{"compound": "HgMnSSe", "space_group": "Cm", "method": "TPSS", "highest spin moment of any atom [Bohr magnetons]": 4.167}
{"compound": "Hf₅ZrN₆", "space_group": "P2/m", "method": "PBEsol", "V/N [Å³/atom]": 11.4}
{"compound": "Pd4Co2Si3", "space_group": "Amm2", "system": "spins ferromagnetic", "method": "r2SCAN", "calculated electronic band gap [eV]": 0.00}
{"compound": "Sr₃Ir₂O₇", "space_group": "Ccce", "system": "+2% uniaxial strain along [100], other dimensions held", "method": "PBEsol", "remark": "doubtful", "near-Fermi-level density of states (DOS, window half-width ≈ 0.4 eV) [states/eV per atom]": 0.518}